Simulation summary

AlRuMnTa (F4̄3m), -0.5% biaxial strain in the (001) plane by LDA → density 11.32 g/cm³, mean distance to the nearest neighbour 2.588 Å, shortest distance from Mn to its first shell of neighbours 2.588 Å, longest distance from Mn to its first shell of neighbours 2.588 Å, strain normal to the (001) plane 0.478 %